First-principles data

Ag$_8$Pb (space group I4/mmm, No. 139) by GGA-PBEsol → heat of formation 0.04 eV atom⁻¹
NbTeSe (space group P$\bar{3}$m1, No. 164) by rMS-RPBEl (remark: doubtful: it includes the strain energy of another functional's geometry) → heat of formation -0.57 eV atom⁻¹